First-principles data

r²SCAN+rVV10 predicts that H2/(2×2)-O/Ru(0001) with a quarter monolayer of hcp-site O (non-dissociative adsorption, θ = 0.99 nm⁻²) (remark: partly dissociated, with a bond stretched by over 18%) has a deformation energy of the surface of 0.05 eV, an E_def(adsorbate) of 0.26 eV, an interaction energy of the strained adsorbate and surface in the distortion/interaction analysis of -1.01 eV, a non-local dispersion part of the adsorption energy of -0.09 eV, a change in vibrational zero-point energy (ZPE) due to adsorption of 0.11 eV and a harmonic wavenumber of the highest-frequency adsorbate mode of 2639 cm-1. optB88-vdW//rev-vdW-DF2 gives formation of TiCl3* and C2H6* from Ti(C2H5)Cl3* and H* on Al-terminated γ-TiAl(110) (remark: the same calculation in rev-vdW-DF2 missed its lab check; a much lower path may exist) a transition-state energy relative to the separately adsorbed reactants of 1.31 eV. DFT-r2SCAN predicts that one Cl atom replacing one O atom in amorphous In-Zn oxide (In:Zn atomic ratio 1:1) (charge -1, as a chloride ion, with two electrons trapped near it, with Cl bonded to In at 2.51 Å, In at 2.56 Å, In at 2.72 Å) (remark: a learned potential made the glass; in a larger cell the conduction band may take its electrons) has a harmonic wavenumber of the highest localised defect vibration (host immobilised) of 289 cm-1 and an AIM charge q(Cl) of that atom of -0.66 e. r²SCAN-D4//ωB97X-D3(BJ) gives the gas-phase dissociative electron attachment e⁻ + GeHEt3 → GeHEt2 + C2H5⁻ (remark: not checked against measurements) a 0 K thermochemical threshold energy of 3.37 eV. r²SCAN+rVV10 predicts that polar orthorhombic (Pca21) ZrO2 with Gd on 6.25% of the cation sites and compensating vacancies on 1.56% of the O sites (stress-free, one quasi-random Zr30Gd2O63 cell, uniform polarization reversal with the polar and spacer layers swapping roles) (remark: not checked against measurements) has an activation barrier for ferroelectric switching of 20.2 meV per formula unit, an energy of the switched state relative to the initial state, with the dopant sites unchanged of 5.8 meV per formula unit and a spontaneous polarization Ps (half the switched charge along c) of 47.7 μC/cm2. HSE06 + one-dimensional multiphonon theory gives a boron-on-carbon substitution (B_C) in 4H-SiC (at the k site of C, total magnetic moment 2 μ_B for q = +1 and 1 μ_B for q = 0) (remark: the carrier changes its orbital on the way; such values missed their lab check badly, and real capture can be far faster) a direct MPE hole capture cross section at 300 K (initial charge 0) of 5.8e-15 cm², a direct MPE hole capture cross section at 150 K (initial charge 0) of 8.4e-15 cm², a direct MPE hole capture cross section at 450 K (initial charge 0) of 4.6e-15 cm², a direct multiphonon hole capture coefficient at 300 K for the defect in charge state 0 of 5.3e-08 cm³/s and a local Arrhenius activation energy of the cross-section for capturing a hole at charge 0, near 300 K of -0.01 eV. PBEsol ΔSCF on r²SCAN+rVV10 geometries predicts that a C atom (in C3H5O; bonded to 3 H and C) of reacted EtCOOH (split into C3H5O (on Ir and O) and OH (on Ir)) on Ir(111)-(2×2)-O (θ = 1/4, fcc sites) (adsorbate coverage of 0.98 per nm²) (remark: its lab check passed, but had no case like this; other products may be lower; the hole is probably overscreened in this small cell) has an EB(C 1s) (EF = 0, calibrated to one experimental line) of 284.40 eV. DFT-r2SCAN gives MgAg2In (Fm-3m) (r2SCAN structure) (remark: the lattice has imaginary phonons at 295 K in one or more functionals) a ⟨vF⟩ of 14.7 ×10⁵ m/s. r²SCAN+rVV10 gives GaMe3 adsorbed on Si(110), with one H on each top Si atom (coverage 0.80 per nm², intact) a closest nonbonded contact between adsorbate Ga and surface H of 2.29 Å. harmonic transition-state theory on rev-vdW-DF2 gives SiCl3N(CH3)2* → N(CH3)2* + SiCl3* on the Si-terminated TiSi(210) surface (b < c < a) (remark: this method missed its lab check on barriers; only an estimate, as no saddle converged) a log10 of the forward rate constant in s⁻¹ at 200 °C of 2.4, a log10 of the forward rate constant in s⁻¹ at 300 °C of 4.0, a log10 of the forward rate constant in s⁻¹ at 400 °C of 5.2, a log10 of the backward rate constant in site⁻¹ s⁻¹ at 300 °C and unit coverages of -4.3 and a reactive sticking coefficient at 300 °C (log10) of -6.1. r²SCAN+rVV10 predicts that a shorted capacitor of polar (Pca21) Hf0.5Zr0.5O2 (001) between W(001) electrodes (8 cation planes thick, ordered alloy, bcc W strained to fit the film, abrupt single-domain model, polarization counted from cubic fluorite, at the interface that the polarization points away from) (remark: not checked against measurements; the electrode is strained by up to 5.2%) has an out-of-plane separation Δz between the film's outermost cations and the electrode's terminating plane of 2.83 Å, a buckling of the first electrode layer of 0.07 Å, a σ_Bader (electrode half next to the interface) of 3.16 e/nm², an average Bader charge of the film's outermost O atoms of -1.26 e and a maximum O–cation rumpling at the film's termination (positive for O outward) of 1.33 Å. ωB97X-D3(BJ) predicts that the gas-phase ligand exchange MoH2Cp2 + SiH2I2 → MoHCp2I + SiH3I has a newly formed Mo–I bond distance in product 1 of 2.78 Å, a BO_Mayer(Mo–I) of the new bond in product 1 of 0.86, a net atomic charge of Mo in the first product by Hirshfeld partitioning of 0.39 e, a length of the newly formed Si–H bond in the second product of 1.48 Å, a BO_Mayer(Si–H) of the new bond in product 2 of 0.95 and a Si Hirshfeld charge (product 2) of 0.28 e.